Calculated properties

Compound  Case  Theory  Remark  Titanium segregation energy E_seg (zero at mid-film, negative = more stable) [eV per Ti]
unsupported (-111) nanosheet comprising 6 cationic layers of m-ZrO2 (P21/c)  bare, doped with 1 Ti for Zr per 44 Å² cell, dopants in the second cation layer  LDA on r2SCAN+rVV10 geometries  the same calculation in r2SCAN+rVV10 missed its lab check  0.006
unsupported (-111) nanosheet comprising 6 cationic layers of m-HfO2 (P21/c)  bare, doped with 1 Ti for Hf per 44 Å² cell, dopants in the outermost cation layer  LDA on r2SCAN+rVV10 geometries  the same calculation in r2SCAN+rVV10 missed its lab check  -0.243